DFT results

At the PBEsol + Boltzmann transport level, a thin melt-quenched Ru film on CsCl-structured IrAl(110) (areal atomic density of layer 32 nm⁻², 2 samples averaged, 101 Å² periodic surface cell) (remark: the same calculation in r2SCAN missed its lab check on pure metals; a learned potential made the layer; so thin a layer can crystallize, which makes the result depend on the cell; a wider cell would probably scatter more) shows a 1 - p (0 for a specular surface) of 0.303, a dρ/d(1/t) per surface in the thick-film limit, averaged over transport directions of 12.37 μΩ cm nm, a Δρ·d per surface, thick-film limit, I ∥ [001] of 4.46 μΩ cm nm and a Δρ·d per surface, thick-film limit, I ∥ [1-10] of 20.04 μΩ cm nm. According to ωB97M-V//ωB97X-D3(BJ), gaseous Mo(O)H2 (name: dihydridooxomolybdenum) (remark: a ground state's spin is unsure) has a Mo 4d AO contribution to the excess-electron MO (optimized anion) of 70 %, a Mo 5s AO contribution to the excess-electron MO (optimized anion) of 26 % and a √⟨r²⟩ of the excess-electron orbital at the anion's equilibrium structure of 1.7 Å. According to r2SCAN, an As dopant on an O site (As_O) in monoclinic hafnium oxide (space group P2_1/c) (4-fold Hf-coordinated O site, mean distance 2.20 Å, total magnetic moment 0 μB for q = +3 and 1 μB for q = +2, metastable configuration for q = +2) (remark: it has rearranged away from the named sites; one charge is never the lowest (negative U); this method missed its lab check) has an E(3+/2+) - E_VBM of 2.93 eV and an E_CBM - E(3+/2+) of 1.66 eV. According to rev-vdW-DF2//r²SCAN+rVV10, the etch step (*Si)GeH2Cl + HF(g) + H2O(g) → *SiH + GeH2ClF(g) + H2O(g) (HF breaking the last Ge-Si back bond, with H2O as the proton's relay) on Si(111) with one H on each top Si atom (surface area of 1.15 nm² per cell) (remark: r2SCAN+rVV10 missed its lab check on barriers) has an activation barrier relative to the adsorbed state of 1.83 eV, a saddle-point energy relative to the separated reactants of 1.07 eV and an activation energy of the reverse reaction, measured from the adsorbed products of 1.54 eV. At the r2SCAN level, interstitial C (C_i) in 2H-aluminum nitride (total spin moment of 0 μB in the +4 charge state and 1 μB in the +3 charge state) (remark: one charge is never the lowest (negative U); the same atoms are lower as another defect; an unsure charge correction; other motions may carry the capture; such barriers missed their lab check, and real ones can be far lower) shows a Marcus barrier for electron capture in charge state +4 of 1.79 eV. At the r²SCAN ΔSCF on r²SCAN+rVV10 geometries level, a Cl atom (bonded to Si, and to Ti of the surface; Cl-Si 2.24 Å, Cl-surface Ti 2.62 Å; one of 2 alike) of intact adsorbed Si2Cl6 on clean (100)-oriented TiN surface (surface concentration Γ = 0.86 nm⁻²) (remark: its lab check passed, but had no case like this; partly dissociated, with a bond stretched by over 18%) shows a Cl 2p3/2 core-level binding energy (CLBE, Fermi-level reference, aligned to one measured peak) of 199.43 eV. According to PBEsol, the band of the Si-O stretch of OH bonded to Si (mixed with the motion of the slab's own bonds; one mode per cell) at the reacting site before the step O-H* + O-SiCl3* → (O)2SiCl2* + HCl (earlier: SiCl4 binds at O-H and loses Cl as HCl) on amorphous SiO2 with 4.1 OH/nm² (in-plane cell area of 1.5 nm²) (remark: such values missed their lab check in r2SCAN+rVV10; one small patch, and a learned potential made the glass) has a harmonic frequency ω of 907 cm^-1. At the RPBE//rev-vdW-DF2 level, Al(CH2CHCH2)(C2H5)(ads) → Al(C2H5)(ads) + CH2CHCH2(ads) on mixed-terminated (Al/Ir) IrAl(110) shows an activation energy (Ea) relative to the adsorbed reactant state of 0.27 eV. At the transition-state theory on RPBE with r²SCAN+rVV10's prefactor level, a single Ru adatom on Mo(110) with 0.25 ML Sb substituted into the top layer (remark: not checked against measurements; the adatom is partly embedded, or the surface buckles under it; the added element's arrangement is assumed; the prefactor is assumed, and may be tenfold off) shows a single-path rate of place exchange between adatom and surface atom at 25 °C of 1.3e+08 s⁻¹, a single-path rate of place exchange between adatom and surface atom at 100 °C of 8.8e+08 s⁻¹, a single-path rate of place exchange between adatom and surface atom at 250 °C of 8e+09 s⁻¹ and a single-path rate of place exchange between adatom and surface atom at 400 °C of 2.7e+10 s⁻¹. At the one-shot HSE06 on r²SCAN+rVV10 orbitals and geometries level, a free-standing (101) film of 8 cation layers cut from polar orthorhombic (Pca21) Hf0.5Zr0.5O2 (polar axis c, Hf and Zr in alternate planes, with 1 × (O replaced by N on the positive face and H⁺ added on the negative face) per 37 Å² cell) (remark: this method missed its lab check; sensitive to the arrangement of H; the k-mesh can miss a band edge) shows an IE from the bulk valence band edge (P⁺ face) of 7.19 eV and a bulk-referenced ionization potential of the negatively polarized surface of 6.80 eV. According to HSE06, a Pb dopant on a Si site (Pb_Si) in 4H-silicon carbide (space group P6_3mc) (4H polytype, Si(h) site, q = 0) (remark: from a small supercell, whose images affect the defect strongly) has a minimum principal value of the onsite force-constant tensor Φii of the lead atom of 24.1 eV/Å², a Pb self-force constant in the principal direction of intermediate stiffness of 24.8 eV/Å² and a largest eigenvalue of the on-site force-constant matrix of Pb of 24.8 eV/Å². According to r²SCAN+rVV10//rev-vdW-DF2, HI on the Al/Co-terminated (110) surface of CoAl (remark: the same calculation in rev-vdW-DF2 missed its lab check; the slab's lower magnetic state isn't used) has an adsorption energy E_ads (negative = bound) of -0.77 eV. According to ωB97M-V//ωB97X-D3(BJ), the fragmentation of gas-phase B(SiH3)2⁺ to SiH3⁺ and neutral B(SiH3) (remark: not checked against measurements; a structure keeps a stray imaginary mode) has a reaction energy for dissociation at 0 K of 4.08 eV. At the optB88-vdW//rev-vdW-DF2 level, CH3CH2C* on γ-TiAl(110) with Al termination (remark: the same calculation in rev-vdW-DF2 missed its lab check) shows a formation energy with CH4(g) and H2(g) as reference states of 1.98 eV. According to ωB97M-V//ωB97X-D3(BJ), gaseous PtOF2⁻ (doublet, anion of: difluorooxoplatinum) has an electronic energy of the quartet relative to the doublet of 0.40 eV. At the r²SCAN+rVV10//rev-vdW-DF2 level, an adlayer of atomic C on Si/Ti-terminated Ti5Si3(0001) (1.44 nm² cell) (remark: not checked against measurements; the surface itself rearranges; lies above a mixture of thinner and denser layers in rev-vdW-DF2; run without spin, with rev-vdW-DF2's change with spin added; the program warned about an electronic state) shows an integral formation energy per adsorbate at 12.5 nm⁻², CH4(g)/H2(g) references of 1.46 eV.